Computed values

monoclinic Hf2Mn4Al3C3 (space group C2/c) | r2SCAN meta-GGA | average Bader volume of Hf 13.4 Å³ | average Bader volume of Mn 11.8 Å³ | average Bader volume of Al 14.7 Å³ | average Bader volume of C 10.6 Å³